DFT results

W2S3Se [P3m1] by PBE+D3(BJ) (remark: without LO-TO splitting) -> highest Γ-point phonon frequency 430 1/cm
HfNb2O9Sr3 [P-3m1, #164] by GGA-PBEsol -> ΔE_f -3.12 eV per atom